Computed values

formula & case & functional & remark & (4+/3+) transition level above the valence band [eV] \\
\hline
an extra Sb atom in amorphous Al2O3 & mean over cells' lowest sites & DD-PBE0 on r²SCAN geometries & not checked against measurements; a learned potential made the glass; charge or spin leaves the guest in some cells; an electronic state is unsure & 1.42 \\